Simulation summary

At the r2SCAN+rVV10 on rescaled PBEsol geometries level, the step running along the [1̄11] direction on the (211) facet of molybdenum in Im3̄m (unreconstructed, monatomic height) (remark: this method missed its lab check; depends on the convention for the terraces' area, here their perpendicular projection) shows a line energy of an isolated step (extrapolated from terraces 6.6 to 15.5 Å wide) of 78.6 meV/Å.

According to r2SCAN+rVV10 on rescaled PBEsol geometries, the step running along the [1̄21̄0] direction on the (101̄0) facet of ruthenium in P6₃/mmc (unreconstructed, monatomic height) (remark: this method missed its lab check; run without spin, though a magnetic state lies lower) has a line energy of an isolated step (extrapolated from terraces 8.5 to 16.9 Å wide) of 105.3 meV/Å.

At the RPBE on rescaled PBEsol geometries level, the step along [001] on the (110) surface of Ta in Im-3m (unreconstructed, one layer high) (remark: the same calculation in r2SCAN+rVV10 missed its lab check) shows a line energy of an isolated step (extrapolated from terraces 4.6 to 13.9 Å wide) of 114.2 meV/Å.

According to LDA on rescaled PBEsol geometries, the step running along the [011] direction on the (100) facet of rhodium in Fm3̄m (unreconstructed, monatomic height) (remark: the same calculation in r2SCAN+rVV10 missed its lab check) has a line energy of an isolated step (extrapolated from terraces 4.0 to 14.7 Å wide) of 89.2 meV/Å.

At the RPBE on rescaled PBEsol geometries level, the step along [010] on the Al-ended (100) surface of NiAl in Pm-3m (unreconstructed, one layer high) (remark: the same calculation in r2SCAN+rVV10 missed its lab check; not converged with the slab's thickness or the k-mesh; the unreconstructed terrace may be unstable against steps) shows a line energy of an isolated step (extrapolated from terraces 5.7 to 14.3 Å wide) of -32.7 meV/Å.

According to LDA on rescaled PBEsol geometries, the step running along the [011] direction on the (100) facet of aluminum in Fm3̄m (unreconstructed, monatomic height) (remark: the same calculation in r2SCAN+rVV10 missed its lab check; not converged with the slab's thickness or the k-mesh) has a line energy of an isolated step (extrapolated from terraces 4.3 to 15.6 Å wide) of 43.9 meV/Å.

According to PBEsol, the step running along the [11̄1] direction on the (110) facet of ruthenium aluminide in Pm3̄m (unreconstructed, monatomic height) (remark: the same calculation in r2SCAN+rVV10 missed its lab check) has a line energy of an isolated step (extrapolated from terraces 6.1 to 13.4 Å wide) of 159.3 meV/Å.